With r2SCAN meta-GGA, we obtain for PtGa (space group Pm-3m) a magnetic moment of 0.0 μB per atom.

With r2SCAN meta-GGA, we obtain for ReRh2Pt (space group P4mm) (remark: the magnetic order is undecided) a lead of parallel spins over the best other order of 0.0 meV per magnetic atom.